DFT results

Calculations on Sc2InAlO6 in R3 (R3 ordering, 100% unlike pairs) with MACE-MPA-0+D3(BJ) (machine-learned potential) yield an energy difference ΔE with respect to the R3 arrangement having 54% dissimilar-atom pairs of 10.63 meV per atom.